rev-vdW-DF2 predicts that an ordered monolayer of the phosphonic acid C6H2F5O3P (R-PO(OH)2 → RPO3H* + ½ H2, R = pentafluorophenyl) on bare NiAl(110) surface (4.33 molecules per nm², 2 per cell) has a mean number of surface anchoring bonds of 2 per molecule and an average length of the bonds between the molecule's oxygen and surface aluminum of 1.93 Å.